Calculated properties

## CaY₂Cu (P4/mmm), (110)-oriented surface, 12.4 Å film
DFT-PBEsol results
work function: 2.96 eV

## ZrCoCu₂ (Fmmm)
DFT-r2SCAN results
elastic Debye temperature: 338.0 K